Computed values

Compound; System; Functional; Remark; Al 2p3/2 BE (vs. E_vac of the adsorbate-free surface, one-point calibration to experiment) [eV]
(0001)-oriented α-Al2O3 with its surface hydroxylated to 15.3 bridging OH per nm²; "Al atom (in CH3AlCl; bonded to C and Cl, and to 3 O of the surface) of the adsorbed product of the step O-H* + AlMe2Cl → O-AlMeCl* + CH4, coverage 0.73 per nm²"; PBEsol ΔSCF on r2SCAN+rVV10 geometries; "its lab check passed, but had no case like this; its calibration, in a metal, may not carry over; the product may have lower forms"; 77.62